Computed values

- an SnS-type monolayer of SnSiSeTe (Si and Te above, Sn and Se below), uniform polarization reversal at fixed lattice: r²SCAN+rVV10 (remark: not checked against measurements; the gap closes away from the polar form, so it's sensitive to the k-mesh) switching barrier 128.49 meV per 4-atom cell
- SiBr₂I* → SiBr₂* + I* on Si-terminated HfSi(210) (b < c < a): rev-vdW-DF2 Si-I distance in the transition state (breaking bond) 3.17 Å, magnitude of the transition state's imaginary frequency (rigid slab) 61 cm-1, net Bader charge on the adsorbate in the transition state -0.86 e, zero-point correction to the forward barrier -0.01 eV
- rhombohedral LaAlO₃ (R-3c, #167), Mg_Al–Ca_La complex, minimum-energy configuration at every charge state: DD-r²SCAN (remark: rough, as the host's stress is far from linear; the pair may not be bound; not checked against measurements) relaxation volume (charge -2, Fermi level at the valence band top) 5.7 Å³, relaxation volume (charge -2, Fermi level at the conduction band bottom) 8.4 Å³, slope of the formation energy with tensile biaxial strain in the (001) plane (charge -2, Fermi level at the valence band top) -121 meV/%, slope of the formation energy with tensile strain under uniaxial stress along [100] (charge -2, Fermi level at the valence band top) -28 meV/%
- polar orthorhombic (Pca21) ZrO2 with Ga on 6.25% of the cation sites and compensating vacancies on 1.56% of the O sites, clamped to the polar phase's (001) plane at +3% biaxial strain, in its own lowest orientation, one quasi-random Zr30Ga2O63 cell: HSE06 on r²SCAN+rVV10 geometries (remark: not checked against measurements; the polar phase is strongly distorted) energy relative to the polar Pca21 film -19.7 meV per formula unit
- In-Ga-Zn oxide (amorphous, 2:1:3 metal atomic ratio), Ga atom (bonded to 4 O; 3.14 Å from the defect) at an O vacancy holding one H (charge -1; as H on metal; the missing O was bonded to 2 In and 1 Ga; nearest metals Ga at 2.0 Å, In at 2.4 Å, In at 2.4 Å, Zn at 3.1 Å and Ga at 3.1 Å): HSE06 on r²SCAN geometries (remark: such values missed their lab check; a learned potential made the glass; it may ionize in a larger cell; metals trap two of the electrons, and in HSE06 such forms are almost never as stable as charge +1; includes a lasting rearrangement of the glass) quadrupole coupling C_Q of ⁷¹Ga 27.6 MHz
- Si(CH₃)(OH)₂-NHSiH₃ + NH₄⁺/F⁻ (aqueous Si–N cleavage, SiCN cluster model), microsolvated by 3 additional H2O, c(preassociated etchant) = 1 mol/L, associative path: PBE0-D3(BJ)/SMD//B3LYP-D4 (remark: this method missed its lab check; the change with temperature is unreliable; ωB97M-V's Si-N barriers are far below those from measured etch rates) log10 of the Eyring rate per bond in s⁻¹ (80 °C, 1 mol/L of preassociated etchant) 2.1
- HfO₂(-111) (monoclinic, clean surface), C atom (bonded to 2 H and 2 C) of intact adsorbed EtCOOH, coverage 0.76 × 10¹⁴ cm⁻²: PBEsol ΔSCF on r²SCAN+rVV10 geometries (remark: not checked against measurements; at best metastable, as a reacted form is lower; a bond of the surface opens) core-level C 1s binding-energy shift (relative to C bonded to 2 H and 2 C in gaseous EtCOOH) -1.36 eV
- Si₂H₆(ads) → SiH₃SiH₂(ads) + H(ads) on WSi₂(112) (tetragonal, Si termination, O precoverage 12.9 nm⁻²), 1.24 nm² of surface per periodic cell: harmonic transition-state theory on RPBE//rev-vdW-DF2 (remark: the surface itself rearranges; may include a further rebuilding of the surface) log10 of the backward rate constant in s⁻¹ (300 °C, per site at unit coverages) 1.1, log10 of the reaction probability per collision from the gas (300 °C, if the layer doesn't block it) -17.2
- bare Ru(0001) surface, band of the antisymmetric deformation of CH3 bonded to N (the higher in wavenumber of 2 such; one mode per cell) at the reacting site after the step NMe2* → MeN=CH2* + H* (earlier: NMe2 is adsorbed alone), cell covering 1.0 square nanometres: rev-vdW-DF2 (remark: not checked against measurements; the product may have lower forms) infrared intensity (per cell, field normal to the surface) 3.1 km/mol
- Sn–O bond rupture upon HF₂⁻ attack on the Sn-silicate model compound SnF₃-OSi(OH)₃ in aqueous media, 3 additional explicit water molecules, 1 M etchant, pathway in which the metal first binds the incoming group: B3LYP-D4/C-PCM (remark: this method missed its lab check; the metal has fewer neighbors than in many solids, so may react far more easily than its film; the metal may hold too few waters; ωB97M-V's barriers on metals are below measured ones; forms with a further bridge, which can be much lower, were left out) Gibbs energy rise at 25 °C (between the two points that set ωB97M-V's barrier) 51.8 kJ/mol
- HfSiO₄ (I4₁/amd, #141), V_Si–P_Si complex, charge 0, spin 1/2, about C1 symmetry, nucleus: Hf with 8 O at 1.96 to 2.41 Å, 3.18 Å from the atom with the most spin: HSE06 net spin on the atom (in its Voronoi cell) -0.001 electrons, net d spin on the atom (in its PAW sphere) -0.001 electrons
- bimolecular gas-phase exchange RhF₆ + AlI₃ → RhF₅I + AlFI₂: ωB97X-D3(BJ) Rh-F distance (reacting bond in the first reactant) 1.81 Å, Rh-F Mayer bond order (reacting bond in the first reactant) 0.90, Hirshfeld charge on the Rh in the first reactant 1.05 e, Al-I distance (reacting bond in the second reactant) 2.43 Å, Al-I Mayer bond order (reacting bond in the second reactant) 1.29, Hirshfeld charge on the Al in the second reactant 0.35 e
- reaction Co(acac)3* → Co(CH3C(O)CHC(CH2)O)(acac)2* + H* on Si-terminated CoSi2(111) precovered with 4.0 I per nm², 1.49 nm² cell, acac: acetylacetonate: harmonic transition-state theory on RPBE//rev-vdW-DF2 (remark: may be too fast, as any rise to the separated fragments isn't counted; the reactant is unbound in this method, so this means little) log10 of the forward rate constant in s⁻¹ (200 °C) -7.3, log10 of the forward rate constant in s⁻¹ (300 °C) -3.9, log10 of the forward rate constant in s⁻¹ (400 °C) -1.5
- bare wurtzite ZnO(10-10), ordered monolayer of the phosphonic acid C12H24F3O3P (R-PO(OH)2 → RPO3H* + H*, R = 12,12,12-trifluorododecyl, H* on a surface anion), areal density 2.39 nm⁻², 2-molecule supercell: rev-vdW-DF2 (remark: protons moved, so the layer isn't quite the equation's product) number of gauche bonds in the tails 0 per cell, mean number of bonds to the surface 2 per molecule, mean bond length from the molecule's O to the surface's Zn 1.94 Å
- amorphous In-Ga-Zn oxide (In:Ga:Zn = 2:3:1), O atom (neighbours Ga at 1.95 Å (which has 5 O), In at 2.09 Å (4 O), In at 2.32 Å (5 O), In at 2.39 Å (6 O); 2.66 Å from the defect) at an O vacancy holding one H (charge +1; as H on metal; the missing O was bonded to 2 In and 2 Ga; nearest metals Ga at 1.9 Å, Ga at 2.2 Å, In at 2.4 Å, In at 2.4 Å and Zn at 3.5 Å): LAK on r²SCAN geometries (remark: such values missed their lab check; a learned potential made the glass) quadrupole coupling C_Q of ¹⁷O -1.61 MHz, field-gradient asymmetry η 0.72
- α-cristobalite SiO₂(101) with a single-silanol density of 4.9 nm⁻², reaction O-InEt2* + NH3 → O-InEt(NH2)* + C2H6 (co-reactant's ligand exchange; following O-H* + InEt3 → O-InEt2* + C2H6; the grafted In is bonded to one O and one OH of the surface), calculated in a cell of 1.63 square nanometers: HSE06-D3(BJ)//r²SCAN+rVV10 (remark: r2SCAN+rVV10 missed its lab check on barriers; a lower path may exist) activation barrier (from the adsorbed state) 1.24 eV, transition-state energy (relative to the separated reactants) 0.41 eV, reverse barrier (from the adsorbed products) 1.28 eV